Simulation summary

| compound | symmetry | method | remark | result |
|---|---|---|---|---|
| BaSn2O3 | Cmcm | r2SCAN | - | max. phonon frequency 679 cm-1; highest long-wavelength LO phonon frequency ωLO 679 cm-1; centroid of the phonon DOS 239 cm-1; first-moment Debye temperature 458 K; largest gap in the vibrational density of states (VDOS) 31 cm-1; energy of zero-point lattice vibrations 44.4 meV atom⁻¹ |
| ScSb3S6 | P21/m | r2SCAN+rVV10 | - | max. phonon frequency 371 cm-1; centroid of the phonon DOS 186 cm-1; first-moment Debye temperature 356 K; largest gap in the vibrational density of states (VDOS) 13 cm-1; energy of zero-point lattice vibrations 34.5 meV atom⁻¹; cV(298 K) 0.382 kJ/(kg K) |
| AgF6Mo | P-1 | r2SCAN+U | - | max. phonon frequency 708 cm-1; highest long-wavelength LO phonon frequency ωLO 708 cm-1 |
| MnO8Se2 | C2/m | r2SCAN+rVV10 | - | max. phonon frequency 1045 cm-1; highest long-wavelength LO phonon frequency ωLO 1045 cm-1; centroid of the phonon DOS 415 cm-1; first-moment Debye temperature 796 K; largest gap in the vibrational density of states (VDOS) 118 cm-1; energy of zero-point lattice vibrations 77.2 meV atom⁻¹ |
| Ga2O5Ti | C2/c | r2SCAN | - | max. phonon frequency 821 cm-1; highest long-wavelength LO phonon frequency ωLO 821 cm-1; centroid of the phonon DOS 379 cm-1; first-moment Debye temperature 728 K; largest gap in the vibrational density of states (VDOS) 6 cm-1; energy of zero-point lattice vibrations 70.6 meV atom⁻¹ |
| diselenium dichloride | P21/c | r2SCAN+rVV10 | - | max. phonon frequency 343 cm-1; highest long-wavelength LO phonon frequency ωLO 343 cm-1; centroid of the phonon DOS 140 cm-1; first-moment Debye temperature 269 K; largest gap in the vibrational density of states (VDOS) 127 cm-1; energy of zero-point lattice vibrations 26.1 meV atom⁻¹ |
| DyNi(SO4)(OH)3 | Pnma | r2SCAN+U | - | max. phonon frequency 3645 cm-1; highest long-wavelength LO phonon frequency ωLO 3645 cm-1; centroid of the phonon DOS 736 cm-1; first-moment Debye temperature 1413 K; largest gap in the vibrational density of states (VDOS) 2353 cm-1; energy of zero-point lattice vibrations 137.0 meV atom⁻¹ |
| Co2FeF6 | P42/mnm | r2SCAN+U | - | max. phonon frequency 528 cm-1; highest long-wavelength LO phonon frequency ωLO 527 cm-1; centroid of the phonon DOS 266 cm-1; first-moment Debye temperature 511 K; largest gap in the vibrational density of states (VDOS) 0 cm-1; energy of zero-point lattice vibrations 49.5 meV atom⁻¹ |
| Ga2InN3 | Cc | r2SCAN | - | max. phonon frequency 699 cm-1; highest long-wavelength LO phonon frequency ωLO 699 cm-1; centroid of the phonon DOS 389 cm-1; first-moment Debye temperature 746 K; largest gap in the vibrational density of states (VDOS) 191 cm-1; energy of zero-point lattice vibrations 72.3 meV atom⁻¹ |
| BaBi2F12 | P-1 | r2SCAN+rVV10 | - | max. phonon frequency 617 cm-1; highest long-wavelength LO phonon frequency ωLO 617 cm-1; centroid of the phonon DOS 258 cm-1; first-moment Debye temperature 496 K; largest gap in the vibrational density of states (VDOS) 156 cm-1; energy of zero-point lattice vibrations 48.1 meV atom⁻¹ |
| HfNb2C3 | P-3m1 | r2SCAN | - | max. phonon frequency 696 cm-1; centroid of the phonon DOS 377 cm-1; first-moment Debye temperature 723 K; largest gap in the vibrational density of states (VDOS) 234 cm-1; energy of zero-point lattice vibrations 70.1 meV atom⁻¹; cV(298 K) 0.277 kJ/(kg K) |
| BeCd4Se5 | I-4 | r2SCAN+rVV10 | - | max. phonon frequency 463 cm-1; highest long-wavelength LO phonon frequency ωLO 462 cm-1; centroid of the phonon DOS 160 cm-1; first-moment Debye temperature 307 K; largest gap in the vibrational density of states (VDOS) 229 cm-1; energy of zero-point lattice vibrations 29.7 meV atom⁻¹ |
| Mn2PS6 | P-31m | r2SCAN+rVV10 | may be too low, without LO-TO splitting | max. phonon frequency 434 cm-1 |
| Sr2GeO4 | Ama2 | r2SCAN | - | max. phonon frequency 768 cm-1; highest long-wavelength LO phonon frequency ωLO 768 cm-1; centroid of the phonon DOS 313 cm-1; first-moment Debye temperature 600 K; largest gap in the vibrational density of states (VDOS) 178 cm-1; energy of zero-point lattice vibrations 58.2 meV atom⁻¹ |
| CsGdHgSe3 | Cmcm | r2SCAN+rVV10 | - | max. phonon frequency 200 cm-1; highest long-wavelength LO phonon frequency ωLO 200 cm-1; centroid of the phonon DOS 102 cm-1; first-moment Debye temperature 197 K; largest gap in the vibrational density of states (VDOS) 0 cm-1; energy of zero-point lattice vibrations 19.1 meV atom⁻¹ |
| cesium magnesium bromide | P63/mmc | r2SCAN+rVV10 | - | max. phonon frequency 336 cm-1; centroid of the phonon DOS 114 cm-1; first-moment Debye temperature 219 K; largest gap in the vibrational density of states (VDOS) 28 cm-1; energy of zero-point lattice vibrations 21.2 meV atom⁻¹; cV(298 K) 0.303 kJ/(kg K) |
| rhombohedral antimony telluride | - | r2SCAN+rVV10 | may be too low, without LO-TO splitting | max. phonon frequency 174 cm-1 |
| O6RhY2Zn | P21/c | r2SCAN | may be too low, without LO-TO splitting | max. phonon frequency 659 cm-1 |
| CdGaON | Pca21 | r2SCAN | - | max. phonon frequency 704 cm-1; highest long-wavelength LO phonon frequency ωLO 704 cm-1; centroid of the phonon DOS 336 cm-1; first-moment Debye temperature 644 K; largest gap in the vibrational density of states (VDOS) 45 cm-1; energy of zero-point lattice vibrations 62.5 meV atom⁻¹ |
| CoK6S4 | P63mc | r2SCAN+rVV10 | - | max. phonon frequency 288 cm-1; highest long-wavelength LO phonon frequency ωLO 288 cm-1; centroid of the phonon DOS 148 cm-1; first-moment Debye temperature 284 K; largest gap in the vibrational density of states (VDOS) 23 cm-1; energy of zero-point lattice vibrations 27.6 meV atom⁻¹ |
| barium bismuth niobate | Cmc21 | r2SCAN | - | max. phonon frequency 879 cm-1; centroid of the phonon DOS 312 cm-1; first-moment Debye temperature 598 K; largest gap in the vibrational density of states (VDOS) 0 cm-1; energy of zero-point lattice vibrations 58.0 meV atom⁻¹; cV(298 K) 0.318 kJ/(kg K) |
| KNa3O5W | C2/m | r2SCAN | - | max. phonon frequency 858 cm-1; highest long-wavelength LO phonon frequency ωLO 858 cm-1; centroid of the phonon DOS 313 cm-1; first-moment Debye temperature 601 K; largest gap in the vibrational density of states (VDOS) 77 cm-1; energy of zero-point lattice vibrations 58.2 meV atom⁻¹ |
| K2Pd3Se4 | Fddd | r2SCAN+rVV10 | - | max. phonon frequency 257 cm-1; centroid of the phonon DOS 134 cm-1; first-moment Debye temperature 258 K; largest gap in the vibrational density of states (VDOS) 16 cm-1; energy of zero-point lattice vibrations 25.0 meV atom⁻¹; cV(298 K) 0.302 kJ/(kg K) |
| rhombohedral lanthanum tungsten nitride | - | r2SCAN | - | max. phonon frequency 983 cm-1; centroid of the phonon DOS 353 cm-1; first-moment Debye temperature 677 K; largest gap in the vibrational density of states (VDOS) 95 cm-1; energy of zero-point lattice vibrations 65.7 meV atom⁻¹; cV(298 K) 0.262 kJ/(kg K) |